Simulation summary

amorphous Ta2O5 surface bearing 4.7 OH groups per nm², reaction O-H* + MoO2Cl2 → O-MoO2Cl* + HCl at a full inhibitor layer of butylphosphonic acid (bound by BuPO3H2 + OH* → PC4H10O3* + H2O; 4.7 per nm²), less one molecule per cell,, 1.27 nm² cell by r²SCAN+rVV10 (remark: not checked against measurements; one patch of a glass that a learned potential made; the reference layer relaxed to a lower form; the slab has a lower form) -> ΔE_TS (vs. separated reactants) 0.69 eV, ΔE‡ (from the adsorbed state) 1.91 eV, inhibitor-induced shift in transition-state energy (inhibited minus uninhibited surface, each at its best site) 1.94 eV, ΔE, separated reactants → adsorbed products -0.17 eV, energy of the separated products relative to the separated reactants 0.05 eV
W/o-Hf0.5Zr0.5O2/W stack in short circuit ((001)-oriented Pca2_1 film, (110)-oriented metal), 8 cation planes thick, ordered alloy, bcc W strained to fit the film, abrupt single-domain model, polarization counted from cubic fluorite, with 1/6 O added for each outermost cation at its top interface, polarized away from the top interface by r²SCAN+rVV10 (remark: not checked against measurements) -> normal component of the zero-field polarization for the geometry of the film's central layers, measured from centrosymmetric cubic fluorite 58.9 μC/cm², electric displacement field at the center of the film 59.7 μC/cm², out-of-plane strain at the film center relative to bulk with the same in-plane lattice parameters -0.2 %, mean cation–anion relative polar displacement along the plane normal in the bulk 0.29 Å
a free-standing (101) film of 6 cation layers cut from tetragonal (P42/nmc) HfO2, indexed on a 3.6 × 3.6 × 5.2 Å cell, bare, doped with 2 Nd for Hf and 1 O vacancy per 45 Å² cell, dopants in the second cation layer by LDA on r²SCAN+rVV10 geometries (remark: the same calculation in r2SCAN+rVV10 missed its lab check; the doped film is only metastable; includes the doped film's leaving its phase with the dopants in the middle) -> segregation energy from the film's middle (negative if favorable) -0.049 eV per Nd
α-cristobalite SiO2(101) with a single-silanol density of 4.9 nm⁻², band of the Hf-O stretch of OH bonded to Hf (the lower in wavenumber of 2 such; one mode per cell) at the reacting site after the step Hf-O-H* + SiCl4 → Hf-O-SiCl3* + HCl (earlier: HfCl4 binds at O-H and loses Cl as HCl, then H2O replaces the grafted group's Cl with OH, releasing HCl (three times)), 1.6 nm² cell by r²SCAN+rVV10 (remark: such values missed their lab check in r2SCAN+rVV10; the product may have lower forms) -> harmonic frequency 564 cm⁻¹, harmonic wavenumber with deuterium substituted for hydrogen 538 cm⁻¹